When Ti/Co(0001) (single adatom, 1.5% biaxial tensile strain) is calculated with RPBE, the distance to the nearest Co atom (at its lowest site) is 2.27 Å, the height above the clean surface's outermost atom (at its lowest site) is 1.69 Å, the Bader charge (at its lowest site) is 0.93 e and the magnitude of its Hirshfeld spin moment (at its lowest site) is 1.17 μB.
When an unsupported 0.68-nm-thick nanosheet with (111) faces, made of platinum (Fm-3m, No. 225) (3 atomic planes, ordered array of 7.5 F adatoms per nm² on the upper surface) is calculated with PBEsol, the density of states at the Fermi level (per atom of the conductor) is 1.64 states/(eV atom).
We ran G0W0 from r2SCAN + r2SCAN relaxation energies on a Ti(Ge) center in germanium (remark: an unsure finite-size correction; spin-orbit coupling matters here, and is left out; less sure for a partly filled d or f shell; not converged with the cell's size; not checked against measurements) and found that its transition level above valence band (0/-1) is 0.70 eV. Experimentally, Ge (Fd-3m) has a defect level above the valence band of 0.028 eV (for Ti, single acceptor, 0/-, substitutional, corrected for Poole-Frenkel effect, DLTS).
We ran harmonic transition-state theory on optB88-vdW//rev-vdW-DF2 on the reaction Co(Me-amd)* → Co* + Me-amd* on Co/Si-terminated CoSi2(110) (Me-amd: N,N'-dimethylacetamidinate) (remark: the same calculation in rev-vdW-DF2 missed its lab check on barriers) and found that its log10 of the forward rate constant in s⁻¹ (200 °C) is 7.7, its log10 of the forward rate constant in s⁻¹ (300 °C) is 8.6, its log10 of the forward rate constant in s⁻¹ (400 °C) is 9.2 and its log10 of the backward rate constant in s⁻¹ (300 °C, per site at unit coverages) is 4.3.